the gallium aluminum indium nitride Ga₂Al₃InN₆ (P1) was studied in r²SCAN, where its onset of strong absorption (10 per μm) equals 4.096 eV, its reflectance at 589 nm equals 15.90 %, its refractive index at 589 nm equals 2.326, its extinction coefficient at 589 nm equals 0.000, its refractive index at 193 nm equals 2.944 and its extinction coefficient at 193 nm equals 0.937.

Within revM11, CaHfPb2O6 (F-43m) is found to have an onset of strong absorption (10 per μm) of 10.56 eV, a reflectance at 589 nm of 8.058 %, a refractive index at 589 nm of 1.793, an extinction coefficient at 589 nm of 0.000, a refractive index at 193 nm of 1.929 and an extinction coefficient at 193 nm of 0.000.

the sodium beryllium zinc phosphide NaBe₂Zn₂P₃ (C2/m) (R3̄m chemical order, 67% hetero-pairs) was studied in GGA-PBEsol, where its onset of strong absorption (10 per μm) equals 2.388 eV, its reflectance at 589 nm equals 33.28 %, its refractive index at 589 nm equals 3.685, its extinction coefficient at 589 nm equals 0.380, its refractive index at 193 nm equals 1.047 and its extinction coefficient at 193 nm equals 2.600.

Within HSE06, PbS (Cmcm) (at 2 GPa) is found to have an onset of strong absorption (10 per μm) of 2.211 eV, a reflectance at 589 nm of 40.53 %, a refractive index at 589 nm of 4.480, a refractive index at 193 nm of 1.243 and an extinction coefficient at 193 nm of 2.165. As measured, PbS (Fm-3m) at ambient pressure has a refractive index of 3.91 (average index, visible light).

Within LDA, the molybdenum sulfide MoS₂ (P6̄m2) is found to have an onset of strong absorption (10 per μm) of 1.864 eV, a reflectance at 589 nm of 42.08 %, a refractive index at 589 nm of 4.599, a refractive index at 193 nm of 1.488 and an extinction coefficient at 193 nm of 2.251. As measured, MoS2 (hexagonal, P63/mmc) has a refractive index of 4.7 (at 589 nm, single value for anisotropic crystal).

Within MS0, CdSSeSn (P6₃mc) is found to have an onset of strong absorption (10 per μm) of 1.773 eV, a reflectance at 589 nm of 27.24 %, a refractive index at 589 nm of 2.969, an extinction coefficient at 589 nm of 0.754, a refractive index at 193 nm of 1.973 and an extinction coefficient at 193 nm of 1.825.

Within r²SCAN, CORb (I4/mmm) is found to have an onset of strong absorption (10 per μm) of 4.846 eV, a reflectance at 589 nm of 7.897 %, a refractive index at 589 nm of 1.782, an extinction coefficient at 589 nm of 0.000, a refractive index at 193 nm of 2.123 and an extinction coefficient at 193 nm of 0.755.

Within GGA-PBEsol, spinel GeNi₂O₄ (pressurized to 2.5 GPa) is found to have an onset of strong absorption (10 per μm) of 1.181 eV, a reflectance at 589 nm of 18.67 %, a refractive index at 589 nm of 2.267, an extinction coefficient at 589 nm of 0.690, a refractive index at 193 nm of 1.464 and an extinction coefficient at 193 nm of 1.040.

BaSrAgAs (F-43m) was studied in r²SCAN, where its onset of strong absorption (10 per μm) equals 0.820 eV, its reflectance at 589 nm equals 27.90 %, its refractive index at 589 nm equals 2.641, its extinction coefficient at 589 nm equals 1.181, its refractive index at 193 nm equals 1.110 and its extinction coefficient at 193 nm equals 1.785.

Within GGA-PBEsol, Br₄Cs₂F₂Ti (C2/m) is found to have an onset of strong absorption (10 per μm) of 1.942 eV, a reflectance at 589 nm of 16.39 %, a refractive index at 589 nm of 2.009, an extinction coefficient at 589 nm of 0.746, a refractive index at 193 nm of 1.772 and an extinction coefficient at 193 nm of 0.415.

Within GGA-PBEsol, the barium scandium oxide Ba₂Sc₂O₅ (C2/m) is found to have an onset of strong absorption (10 per μm) of 4.325 eV, a reflectance at 589 nm of 13.89 %, a refractive index at 589 nm of 2.188, an extinction coefficient at 589 nm of 0.000, a refractive index at 193 nm of 2.266 and an extinction coefficient at 193 nm of 1.321.

Within GGA-PBEsol, the mercury zinc sulfide Hg₃Zn₂S₅ (I4̄m2) (lattice fixed to that of Cd₃Zn₂S₅) is found to have an onset of strong absorption (10 per μm) of 1.993 eV, a reflectance at 589 nm of 27.85 %, a refractive index at 589 nm of 3.130, an extinction coefficient at 589 nm of 0.545, a refractive index at 193 nm of 2.105 and an extinction coefficient at 193 nm of 1.686.

Within HSE03, HgTe (P3221) is found to have an onset of strong absorption (10 per μm) of 2.140 eV, a reflectance at 589 nm of 44.24 %, a refractive index at 589 nm of 4.948, an extinction coefficient at 589 nm of 0.338, a refractive index at 193 nm of 1.134 and an extinction coefficient at 193 nm of 1.669. Measurements on HgTe (F-43m) find a refractive index of 3.7.

FNdS (P4/nmm) was studied in GGA-PBEsol, where its onset of strong absorption (10 per μm) equals 1.533 eV, its reflectance at 589 nm equals 22.93 %, its refractive index at 589 nm equals 2.617, its extinction coefficient at 589 nm equals 0.706, its refractive index at 193 nm equals 2.882 and its extinction coefficient at 193 nm equals 1.730. As measured, it has a refractive index of 2.04 (tetragonal, PbFCl type, least principal value, immersion).

Within r²SCAN, the tungsten aluminum oxide WAlO₄ (C2/m) is found to have an onset of strong absorption (10 per μm) of 3.506 eV, a refractive index at 589 nm of 2.575, an extinction coefficient at 589 nm of 0.024 and a refractive index at 193 nm of 1.602.

thortveitite-type As₂Mg₂O₇ (uniaxial strain ε = +2% along [010]) was studied in GGA-PBEsol, where its onset of strong absorption (10 per μm) equals 4.463 eV, its reflectance at 589 nm equals 9.793 %, its refractive index at 589 nm equals 1.911, its extinction coefficient at 589 nm equals 0.000, its refractive index at 193 nm equals 1.956 and its extinction coefficient at 193 nm equals 0.427.

Within r²SCAN, the lutetium tantalum oxide LuTaO₄ (I4₁/amd) is found to have an onset of strong absorption (10 per μm) of 5.817 eV, a reflectance at 589 nm of 11.78 %, a refractive index at 589 nm of 2.045, an extinction coefficient at 589 nm of 0.000, a refractive index at 193 nm of 3.079 and an extinction coefficient at 193 nm of 1.012.

Within HSE06, Ga4PAsSb2 (Amm2) is found to have an onset of strong absorption (10 per μm) of 2.128 eV, a reflectance at 589 nm of 35.32 %, a refractive index at 589 nm of 3.877, an extinction coefficient at 589 nm of 0.441, a refractive index at 193 nm of 1.400 and an extinction coefficient at 193 nm of 2.691.

Within SCAN+rVV10, K2Ti2O5 (C2/m) is found to have an onset of strong absorption (10 per μm) of 4.293 eV, a reflectance at 589 nm of 10.85 %, a refractive index at 589 nm of 1.982, an extinction coefficient at 589 nm of 0.000, a refractive index at 193 nm of 2.071 and an extinction coefficient at 193 nm of 1.031.

Ag₂CdS₂Se₂Si (C2) was studied in r²SCAN, where its onset of strong absorption (10 per μm) equals 2.792 eV, its reflectance at 589 nm equals 22.73 %, its refractive index at 589 nm equals 2.810, its extinction coefficient at 589 nm equals 0.173, its refractive index at 193 nm equals 2.210 and its extinction coefficient at 193 nm equals 1.518.

PbBPO5 (P3121) (+2.4% biaxial strain in the (10-10) plane) was studied in r²SCAN, where its onset of strong absorption (10 per μm) equals 5.383 eV, its reflectance at 589 nm equals 9.294 %, its refractive index at 589 nm equals 1.877, its extinction coefficient at 589 nm equals 0.000, its refractive index at 193 nm equals 2.445 and its extinction coefficient at 193 nm equals 0.473.

Within HSE06, Cd₂Hg₂S₃Te (Cm) (lattice fixed to that of Hg₂Zn₂S₃Te) (remark: doubtful: the cells may differ in a second way, such as a distortion that only some of them made, so their differences needn't come from the stated change) is found to have an onset of strong absorption (10 per μm) of 2.467 eV, a reflectance at 589 nm of 23.85 %, a refractive index at 589 nm of 2.866, an extinction coefficient at 589 nm of 0.329, a refractive index at 193 nm of 2.480 and an extinction coefficient at 193 nm of 1.783.

the cadmium zinc sulfide Cd₄ZnS₅ (I4̄m2) (-2.4% biaxial strain parallel to (001)) was studied in r²SCAN, where its onset of strong absorption (10 per μm) equals 3.219 eV, its reflectance at 589 nm equals 19.65 %, its refractive index at 589 nm equals 2.569, its refractive index at 193 nm equals 2.423 and its extinction coefficient at 193 nm equals 1.723.

Within GGA-PBEsol, YScIn2N4 (I-4m2) (on the lattice of YScGa2N4) is found to have an onset of strong absorption (10 per μm) of 2.939 eV, a reflectance at 589 nm of 27.90 %, a refractive index at 589 nm of 3.239, an extinction coefficient at 589 nm of 0.001, a refractive index at 193 nm of 2.196 and an extinction coefficient at 193 nm of 2.022.

Within HSEsol, the silver aluminum selenide AgAlSe₂ (P4̄m2) (+3% biaxial strain parallel to (001)) is found to have an onset of strong absorption (10 per μm) of 3.268 eV, a reflectance at 589 nm of 20.04 %, a refractive index at 589 nm of 2.615, an extinction coefficient at 589 nm of 0.119, a refractive index at 193 nm of 2.500 and an extinction coefficient at 193 nm of 1.644. Measurements on unstrained AgAlSe2 (chalcopyrite, I-42d) find a refractive index of 2.47.

O₂Te (P4₂/mbc) was studied in Hartree-Fock, where its onset of strong absorption (10 per μm) equals 12.29 eV, its reflectance at 589 nm equals 6.126 %, its refractive index at 589 nm equals 1.658, its extinction coefficient at 589 nm equals 0.000, its refractive index at 193 nm equals 1.744 and its extinction coefficient at 193 nm equals 0.000. When O2Te (P41212) is measured, the refractive index is 2.27 (at 633 nm).

La2Ti2O5Se2 (I4/mmm) (on the lattice of La2Hf2O5Se2) was studied in B3PW91, where its onset of strong absorption (10 per μm) equals 3.435 eV, its reflectance at 589 nm equals 19.81 %, its refractive index at 589 nm equals 2.604, its extinction coefficient at 589 nm equals 0.009, its refractive index at 193 nm equals 1.890 and its extinction coefficient at 193 nm equals 1.407.

Ga3AlSe3S (P3m1) was studied in r2SCAN+D3(BJ), where its onset of strong absorption (10 per μm) equals 3.177 eV, its reflectance at 589 nm equals 23.43 %, its refractive index at 589 nm equals 2.876, its extinction coefficient at 589 nm equals 0.039, its refractive index at 193 nm equals 1.940 and its extinction coefficient at 193 nm equals 2.227.

the silver cadmium gallium oxide AgCd₂GaO₄ (C2) was studied in r²SCAN, where its onset of strong absorption (10 per μm) equals 2.377 eV, its reflectance at 589 nm equals 13.39 %, its refractive index at 589 nm equals 2.039, its extinction coefficient at 589 nm equals 0.425, its refractive index at 193 nm equals 1.856 and its extinction coefficient at 193 nm equals 0.632.

Within PBE0, OSb₂Yb₄ (I4/mmm) (lattice fixed to that of Yb₄As₂O) is found to have an onset of strong absorption (10 per μm) of 2.437 eV, a reflectance at 589 nm of 28.41 %, a refractive index at 589 nm of 3.278, an extinction coefficient at 589 nm of 0.117, a refractive index at 193 nm of 2.063 and an extinction coefficient at 193 nm of 1.687.

the lanthanum yttrium oxide La₇YO₁₂ (Pm) (pressurized to 12 GPa) was studied in PBE0-1/3, where its onset of strong absorption (10 per μm) equals 6.525 eV, its reflectance at 589 nm equals 11.63 %, its refractive index at 589 nm equals 2.035, its extinction coefficient at 589 nm equals 0.000, its refractive index at 193 nm equals 2.504 and its extinction coefficient at 193 nm equals 0.115.

Within r²SCAN, BLiSe₂ (I4̄2d) (uniaxial strain ε = -0.5% along [001]) is found to have an onset of strong absorption (10 per μm) of 4.175 eV, a reflectance at 589 nm of 19.88 %, a refractive index at 589 nm of 2.609, an extinction coefficient at 589 nm of 0.000, a refractive index at 193 nm of 2.576 and an extinction coefficient at 193 nm of 2.472.